Computed values

- Fe2Pt3Ni3 (space group P-4m2), -3% biaxial strain in the (001) plane, other dimensions held: PBEsol net magnetic moment μ 1.13 μB/atom
- KMoS2 (space group P-1), -1% uniaxial strain along [100]: HSE03 calculated band gap Eg 1.32 eV
- rhombohedral magnesium cadmium zinc oxide (Mg2CdZn2O5) (space group #160), uniaxially strained by +2% along [11-20], zero transverse strain: LDA orientationally averaged effective hole mass (harmonic average) 0.911 m_e
- rhombohedral thallium arsenide (Tl4As3) (space group #166): MS2 calculated band gap Eg 0.00 eV
- hexagonal Mn3Sn intermetallic (space group #194), +1% (0001) biaxial strain: PBE (remark: doubtful) electronic density of states near the Fermi level (within about 0.2 eV) 0.816 states/eV per atom, spin polarization around the Fermi energy -11.36 %
- Ruddlesden-Popper Sr2SnO4 (space group #139), -1.2% (100) biaxial strain: SevenNet-0 (machine-learned potential) lowest optical phonon frequency at Γ (imaginary shown as negative) 78.82 cm^-1
- cubic BaTiO3 (space group #221), -1.5% (110) biaxial strain: PBEsol strain energy per atom 7.361 meV per atom, avg. in-plane stress (+ = tension) -6.095 GPa
- monoclinic cadmium magnesium tin oxide (Cd3MgSn2O8) (space group #6): PBE0@PBE calculated band gap Eg 3.15 eV
- B2 HfCo (space group #221): r2SCAN Fermi-surface average of vF 5.667 10⁵ m/s, maximum atom-resolved spin moment 1.396 Bohr magnetons
- molybdenum rhenium sulfide (MoReS4), 2D sheet, uniaxially strained by +1% along a shortest lattice vector: PBEsol work function 4.48 eV
- orthorhombic SrPbPI (space group #25), in the unit cell of BaPbPI: PBE average nearest-neighbor distance 2.938 Å, ⟨dNN⟩ (Sr site, 4-fold coordination) 3.113 Å
- Sc5Al2N7 (space group C2/m), -1.5% biaxial strain in the (001) plane, other dimensions held: revPBE calculated band gap Eg 0.34 eV
- monoclinic titanium tungsten oxide (TiWO5) (space group #5): PBEsol ΔHf -2.56 eV/atom
- orthorhombic TaNb3As2P2 (space group #25), -3.6% (001) biaxial strain: PET-MAD-S 1.6 (machine-learned potential) cell volume per atom 16.1 A^3/atom
- monoclinic Pt3PdGeSi3 (space group #6), -3% (010) biaxial strain: r2SCAN electronic density of states near the Fermi level (within about 0.2 eV) 0.224 states/eV per atom
- monoclinic RuFeTe2Se2 (space group #10), +1.5% (100) biaxial strain: PET-OMat-S (machine-learned potential) (remark: without LO-TO splitting) highest phonon wavenumber at q = 0 (without LO–TO splitting) 276 cm^-1
- trigonal CaMg2AsBi (space group #156): PBEsol orientationally averaged effective hole mass (harmonic average) 0.172 m_e
- molybdenum sulfide (MoS2), 2D sheet: PBE orientationally averaged effective hole mass (harmonic average) 0.574 m_e
- spinel MgFe2O4: PBEsol (remark: not the ground state) electronic density of states near the Fermi level (within about 0.4 eV) 0.815 states/eV per atom, spin polarization around the Fermi energy -3.93 %, maximum atom-resolved spin moment 3.621 Bohr magnetons; vs measured: ordered moment 3.89 μB (spinel, for Fe, Fe3+ on tetrahedral A site, 14 mol% Mg on A sites, neutron diffraction)
- tetragonal magnesium zinc oxide (Mg3ZnO4) (space group #123): MACE-MPA-0 (machine-learned potential) θD from the mean sound velocity 736.0 K
- monoclinic cadmium indium aluminum oxide (Cd2InAl3O8) (space group #8), +1.5% (001) biaxial strain: PBEsol cell volume per atom 11.6 A^3/atom
- wurtzite CdSe, uniaxially strained by +3% along [0001], zero transverse strain: bond-order (force field) strain energy per atom 6.826 meV per atom, axial stress under uniaxial loading (tensile positive) 2.574 GPa
- trigonal GaAl3B2N6 (space group #156): PBE cell volume per atom 9.3 A^3/atom
- monoclinic GaAl6PAs6 (space group #8): PET-MAD-S 1.6 (machine-learned potential) (remark: without LO-TO splitting) highest phonon wavenumber at q = 0 (without LO–TO splitting) 421 cm^-1